When the initial uptake of bis(ethylbenzene)molybdenum after the inhibitor aniline (100 Pa; a layer with a one-molecule gap in each cell wherever it stays) on bare W(110) versus amorphous Si$_3$N$_4$ with 4.3 NH$_2$ and 4.3 NH per nm² (precursor at 10 Pa) is calculated with transition-state theory on optB88-vdW//r2SCAN+rVV10 (no better than guessing on published processes) (remark: r2SCAN+rVV10 missed its lab check on sticking probabilities; first steps on ideal surfaces, not a film's selectivity; one patch of a glass that a learned potential made; the slab has a lower form; this approach missed its lab check on selectivity; uptake on Si3N4 is rough; uptake on W(110) may be too high), the log10 of the uptake rate ratio of W(110) to Si$_3$N$_4$ at 150 °C is 14.7, the log10 of the uptake rate ratio of W(110) to Si$_3$N$_4$ at 250 °C is 13.2 and the log10 of the uptake rate ratio of W(110) to Si$_3$N$_4$ at 350 °C is 12.2.